Calculated properties

Within r2SCAN meta-GGA, a Ga atom (bonded to 5 O; to 4 O without the defect; 3.95 Å from the defect) at an O vacancy holding two H (charge 0; as two H on metals; the missing O was bonded to 1 In, 1 Ga and 1 Zn; nearest metals Ga at 1.7 Å, Zn at 1.8 Å, In at 2.7 Å, Zn at 2.8 Å and In at 3.5 Å) in amorphous InGaZnO4 of low density (5.24 g/cm³) (remark: not checked against measurements; a learned potential made the glass; with the core hole its sign may differ) is found to have an initial-state Ga 1s core-level shift (CLS) from the mean Ga binding energy in the defect-free film of 0.36 eV and a Ga 1s binding energy shift in the initial-state approximation, relative to the same atom without the defect of 0.49 eV.